Calculated properties

G0W0@ωB97X-D3(BJ)//ωB97X-D3(BJ) run on gaseous ZrCpBr2, name: dibromo(cyclopentadienyl)zirconium (remark: not checked against measurements) finished: ionisation energy of occupied level 13, counted from the highest, degenerate levels grouped = 23.0 eV, ionisation energy of occupied level 14, counted from the highest, degenerate levels grouped = 23.3 eV, ionisation energy of occupied level 15, counted from the highest, degenerate levels grouped = 27.7 eV, ionisation energy of occupied level 16, counted from the highest, degenerate levels grouped = 36.6 eV, ionisation energy of occupied level 17, counted from the highest, degenerate levels grouped = 37.2 eV
hybrid DFT (HSE06) run on 4H-SiC [P63mc], B on C's site next to Cl on C's site, 4H polytype, charge -1, spin 1/2, on the hexagonal site of C and the quasi-cubic site of C, about C1 symmetry, nucleus: C with 4 Si at 1.84 to 1.90 Å, 1.84 Å from the atom with the most spin finished: ¹³C hyperfine A-tensor eigenvalue closest to zero = 33.0 MHz, intermediate-magnitude principal value of the ¹³C hyperfine tensor = 33.5 MHz, ¹³C hyperfine principal value Azz (largest in magnitude) = 40.0 MHz, core-polarization correction to the ¹³C Fermi-contact hyperfine coupling = -0.55 MHz
r2SCAN on r2SCAN+rVV10 geometries run on 2H-WSe2 (space group P63/mmc) with Mo replacing 4.17% of the W atoms (6.7×10²⁰ cm⁻³), ordered uncharged dopants in a bulk layered crystal, r2SCAN+rVV10-optimized lattice of the undoped material, spin-orbit effects ignored (remark: not checked against measurements) finished: root-mean-square matrix element for electron scattering by dopants, multiplied by the cell volume, at wavevector transfer 0.64 Å⁻¹ and 0.01 eV from the band edge = 9 eV Å³
DFT (r2SCAN) run on HfZrO4 [Pc], La on Zr's site next to Sr on Hf's site, polar orthorhombic phase, Hf and Zr in alternate (001) planes, charge -1, atom: Sr with 7 O at 2.31 to 2.50 Å, part of the defect finished: ground-state Bader charge of Sr = 1.58 e
LAK on r2SCAN geometries run on a-InGaZnO (In:Ga:Zn = 1:3:6), O atom (bonded to 2 Ga and 1 Zn; 2.91 Å from the defect) at interstitial H (charge +1; as a hydroxyl; nearest metals Zn at 2.3 Å, Zn at 2.4 Å, Ga at 2.5 Å, Zn at 2.6 Å and Ga at 2.7 Å) (remark: such values missed their lab check; a learned potential made the glass) finished: C_Q(¹⁷O) = 4.45 MHz
PBEsol on rescaled r2SCAN geometries run on orthorhombic RhSi (rhodium silicide) [No. 62], Cl at a vacancy trap on the Si sublattice (remark: not checked against measurements) finished: common logarithm of the vacancy content per matrix atom that puts half of the Cl in Cl–vacancy complexes at 100 °C = -68.6, common logarithm of the vacancy content per matrix atom that puts half of the Cl in Cl–vacancy complexes at 400 °C = -38.2, common logarithm of the vacancy content per matrix atom that puts half of the Cl in Cl–vacancy complexes at 800 °C = -24.1
PBEsol on r2SCAN geometries run on cubic HfN (hafnium nitride) [No. 225], zirconium substituting for hafnium, rich limits from the elemental reference phases or the onset of spontaneous vacancy formation, neglecting secondary compound phases (remark: not checked against measurements) finished: dissolution energy of Zr from bulk Zr (Hf-rich) = -0.50 eV, dissolution energy of Zr from bulk Zr (N-rich) = -2.40 eV
rev-vdW-DF2 on r2SCAN+rVV10 geometries run on one silicon atom on free-standing monolayer hexagonal BN with a 21.8° tilt boundary made of pentagons and heptagons, with B–B bonds, the two faces of the relaxed defect are inequivalent, one labelled upper (remark: barely checked against measurements) finished: adsorption energy at the most favorable site (isolated-atom reference, positive if exothermic) = 1.61 eV, relative stability vs an adatom on the pristine sheet at the deepest site (negative = more stable) = -0.84 eV
harmonic transition-state theory on optB88-vdW//rev-vdW-DF2 run on reaction SiH3Cl* → SiH2Cl* + H* on Si-terminated TaSi2(10-12) precovered with 7.9 CH3 per nm², supercell area of 1.53 nm² (remark: the same calculation in rev-vdW-DF2 missed its lab check on clean surfaces' barriers; the layer has a lower arrangement that the search missed; the surface itself rearranges; any barrier to entering the layer is left out) finished: log10(reaction probability per collision from the gas) at 300 °C, site blocking by the layer ignored = -2.9
harmonic transition-state theory on r2SCAN+rVV10//rev-vdW-DF2 run on CHCCHCHCHO(ads) → CHCCHCHCO(ads) + H(ads) on the Pt(111) surface (remark: the same calculation in rev-vdW-DF2 missed its lab check on barriers) finished: 200 °C forward rate constant, log10(k/s⁻¹) = 9.4, 300 °C forward rate constant, log10(k/s⁻¹) = 10.1, 400 °C forward rate constant, log10(k/s⁻¹) = 10.6, lg(k_rev/s⁻¹) at 300 °C, site-normalised, unit coverages = 1.9, log10 of the reaction probability per incident gas molecule at 300 °C = 0.0
PW6B95-D3(BJ)//ωB97X-D3(BJ) run on the gas-phase abstraction Ru(acac)3 + H → Ru(CH3C(O)CHC(CH2)O)(acac)2 + H2, acac: acetylacetonate (remark: the same calculation in ωB97M-V missed its lab check on transition metals' reaction enthalpies) finished: ΔH_rxn at 298 K = -51.9 kJ mol⁻¹
r2SCAN+rVV10 run on bare buckled-dimer Ge(100), p(2×2) cell, following chlorine adsorption to 9.4 × 10¹⁴ cm⁻², reaction Cl(g) → Cl(surface), 1.28 nm² supercell (remark: this method missed its lab check on metals; a rebuilt layer, which a real surface needn't reach) finished: mean reaction energy between zero coverage and this coverage = -3.23 eV
RPBE run on diffusion of the pair of substitutional Cl and a vacancy on Al sites along the coincidence interface of Al3Sc(111) with Ti-terminated TiN(111), 1:4 lattice match, 0° rotation, strains of -3.4% and -3.4% in TiN (remark: the same calculation in r2SCAN missed its lab check; an idealized interface) finished: segregation energy referenced to the identical defect in bulk Al3Sc (negative values favor segregation) = 0.04 eV
optB88-vdW//rev-vdW-DF2 run on reaction 1/2 [RhCl(CO)2]2(g) + HCHO(g) → Rh(s) + 3 CO(g) + 1/2 H2(g) + HCl(g) (remark: this method missed its lab check, putting depositions too far uphill) finished: Gibbs free energy of reaction at 200 °C and 1 bar partial pressure of each gas = -0.17 eV, Gibbs free energy of reaction at 300 °C and 1 bar partial pressure of each gas = -0.58 eV
RPBE on rescaled r2SCAN geometries run on tetragonal WSi2 (tungsten disilicide) [No. 139], fluorine interstitial migration (remark: not checked against measurements) finished: classical energy barrier to three-dimensional migration (no ZPE) = 0.44 eV, 3D diffusion barrier with r2SCAN zero-point correction = 0.43 eV
ωB97M-V/SMD//B3LYP-D4 with no outer waters run on aqueous [Mo(H3SiO4)(OH)3(H2O)], trigonal bipyramidal, triplet, ligand bound by 1 O, protonated at O ×3; ligand, in any protonation state: silicate finished: intrinsic atomic orbital (IAO) charge of the Mo atom = 1.72 e, IAO charge on the H3SiO4 ligand = -0.57 e, IAO fragment charge of coordinated H2O = 0.18 e, mean IAO partial charge on the OH ligands = -0.44 e, IAO partial charge of the most positively charged hydrogen atom = 0.443 e, electron spin population at the molybdenum centre = 1.87
DFT (r2SCAN) run on cubic GaN (gallium nitride) [No. 216], tensile axis ∥ [100], all other σij = 0 finished: minimum eigenvalue of the acoustic tensor at 25% tensile strain = 7.1 GPa, minimum eigenvalue of the acoustic tensor at 32.5% tensile strain = 1.2 GPa
detailed balance with unit sticking on RPBE//rev-vdW-DF2 run on Al(N(CH3)2)2F adsorbed on Al-terminated D0₂₃-ZrAl3(110) (remark: the same calculation in rev-vdW-DF2 missed its lab check on binding energies) finished: lg(k_des/s⁻¹) at T = 200 °C = 2.5, lg(k_des/s⁻¹) at T = 300 °C = 5.5, lg(k_des/s⁻¹) at T = 400 °C = 7.6
r2SCAN ΔSCF run on zinc-blende InP [F-43m], O on P's site next to Sn on In's site, charge 0, atom: Sn with 3 P at 2.61 Å and 1 O at 3.09 Å, part of the defect (remark: such values missed their lab check, which had only other elements; one k-point can split like atoms by about 0.3 eV) finished: Sn 3d XPS chemical shift vs. Sn on the In site (q = +1) = -1.24 eV, initial-state Sn 3d binding-energy shift with respect to the Sn_In defect with charge +1 = -1.23 eV, final-state relaxation contribution to the Sn 3d BE shift (reference: Sn on the In sublattice at charge +1) = -0.01 eV
DFT (r2SCAN) run on interfacial Si in the Ir(111)/Si3N4(0001) coincidence interface (beta polymorph of Si3N4), ground-state solute site, one solute per 1.60 nm² of interface, lattice-matched at 25:3 surface cells with a 30° twist, Si3N4 strained by 3.2% and 3.2% (remark: an idealized interface, with no sites tried inside the Si3N4) finished: closest Si-Ir separation at the solute atom = 2.50 angstrom, Voronoi volume of the Si solute = 12.2 Å³
DFT (r2SCAN) run on GaAl3P4 [P-43m], Co on Al's site, an ordered alloy finished: Co–P nearest-neighbour bond length for charge +1 = 2.21 angstrom, Co off-site displacement, q = +1 = 0.04 angstrom, Co–P nearest-neighbour bond length for charge -1 = 2.29 angstrom, Co off-site displacement, q = -1 = 0.00 angstrom
harmonic transition-state theory on rev-vdW-DF2 run on Nb(CH3)3Cl2* → Nb(CH2)(CH3)2Cl2* + H* on Si-terminated NbSi2(10-12) with 13.7 Si/nm² preadsorbed, supercell area of 1.53 nm² (remark: this method missed its lab check on clean surfaces' barriers; the layer has a lower arrangement that the search missed; may be too fast, as any rise to the separated fragments isn't counted) finished: log10 of the reaction probability per incident gas molecule at 300 °C = -7.8
r2SCAN+rVV10 run on clean rutile TiO2(110), reaction TiCl4 → TiCl3* + Cl* (dissociative adsorption), 1.15 nm² supercell (remark: sensitive to the slab's thickness) finished: product-state bond length of the newly formed Ti–O bond = 1.77 angstrom, product-state bond length of the newly formed Cl–Ti bond = 2.23 angstrom
r2SCAN+rVV10 with HSE06 band edges run on triclinic Ge4Se3S [No. 2], bromine substituting for sulfur, ordered alloy, at the chemical-potential limit that minimizes the defect formation energy, μ_Br = -1.08 eV and μ_S = -0.6 eV referenced to the elements (remark: not checked against measurements) finished: E_f(q = +1, EF = E_VBM) = 0.29 eV, formation energy (EF = Eg/2) = 1.02 eV
binary-encounter-Bethe (BEB) theory on G0W0 levels//ωB97X-D3(BJ) run on gaseous TaCl4(StBu), name: (tert-butanethiolato)tetrachlorotantalum (remark: not checked against measurements) finished: total electron impact ionisation cross-section at 70 eV = 33.7 Å², total electron impact ionisation cross-section at 100 eV = 32.2 Å², total electron impact ionisation cross-section at 200 eV = 24.9 Å², total electron impact ionisation cross-section at 500 eV = 14.3 Å², total electron impact ionisation cross-section at 1000 eV = 8.56 Å²
rev-vdW-DF2 run on uncovered (10-10) surface of hexagonal wurtzite-type ZnO, ordered monolayer of the phosphonic acid C2H7O3P (R-PO(OH)2 → RPO3H* + H*, R = ethyl, H* on a surface anion) (remark: this kind of calculation missed its lab check; at one density or more, a proton has passed between the heads, so the equation gives their average form; at one density or more, protons moved, so the layer isn't quite the equation's product) finished: grafting density giving the lowest per-molecule energy (of 2.39, 2.98 and 3.98) = 2.39 molecules/nm²
HISS run on O_i point defect near the interface of a-HfO2 on a-InGaZn4O7, d = 0.5 Å from interface 1 into a-InGaZn4O7, bonding: 2 O (q = +2), 2 Hf + 1 Zn (q = -2) (remark: one site in one model; shallow levels aren't counted; includes a wider rearrangement of the stack; the defect moves or rebonds away from this site; its depth differs with its charge) finished: lowest-formation-energy charge state with the Fermi level at the valence band edge of amorphous InGaZn4O7 = 2 e, q at EF = E_CBM of amorphous InGaZn4O7 = -2 e
rev-vdW-DF2 run on the reaction SiCl3* → SiCl2* + Cl* on Ni-terminated δ-Ni2Si(100) (axes b < a < c) precovered with 13.4 Si per nm², 1.05 nm² cell (remark: not checked against measurements; the surface itself rearranges; the layer rearranges into a higher form than its reference, and a lower one may exist) finished: ΔE of reaction with adsorbates at infinite separation = -0.69 eV
PBEsol ΔSCF on r2SCAN+rVV10 geometries run on α-cristobalite SiO2(101) with 4.9 single silanols per nm², Ga atom (in C2H6GaN; bonded to N, and to 2 O of the surface) of the adsorbed product of the step O-Ga(NMe2)2* + H → O-Ga(NMe2)* + HNMe2 (earlier: Ga(NMe2)3 monomer binds at O-H and loses NMe2 as HNMe2), coverage 0.61 per nm² (remark: not checked against measurements; the product may have lower forms; about the mean of a spin-split line) finished: core-level Ga 2p3/2 binding-energy shift (relative to Ga bonded to 3 N in gaseous Ga(NMe2)3) = 0.70 eV
r2SCAN+rVV10 run on β-ZrF4(100) slab, ligand transfer F* + Ga(CH3)3 → CH3* + GaF(CH3)2, which hands CH3 to a top Zr atom (originally bonded to 6 F), 1.54 nm² supercell finished: TS Bader partial charge on the reacting Zr atom = 2.77 e, TS Bader partial charge on the reacting F atom = -0.76 e, TS Bader partial charge on the reacting Ga atom = 1.45 e, TS Bader partial charge on the reacting C atom = -0.50 e
HSE06 ΔSCF on r2SCAN geometries run on amorphous In-Ga-Zn oxide (In:Ga:Zn = 3:2:1), Zn atom (neighbours O at 1.97, 1.99 and 2.00 Å; H at 1.71 Å; nearest metal Ga at 3.06 Å; 1.71 Å from the defect) at interstitial H (charge -1; as H on metal; nearest metals Zn at 1.7 Å, In at 1.8 Å, In at 2.6 Å, In at 3.3 Å and Ga at 3.7 Å) (remark: not checked against measurements; a learned potential made the glass; usually not the lowest form at this charge; without the cell's charged background, about 0.2 eV higher per unit of positive charge) finished: XPS chemical shift ΔEb of the Zn 2p level relative to its mean in the defect-free film = 0.26 eV
RPBE//rev-vdW-DF2 run on SiH3SiH2SiH2* on Co–Si-terminated CoSi(100) with 1.9 preadsorbed Cp groups per nm², supercell area of 1.56 nm² (remark: the same calculation in rev-vdW-DF2 missed its lab check on clean surfaces; an adsorbate has partly split; an adsorbed state may be short-lived; the clean surface was searched harder than the layer; the clean surface's cell may differ in width) finished: ΔE_ads relative to the clean surface (positive = weaker adsorption) = 0.56 eV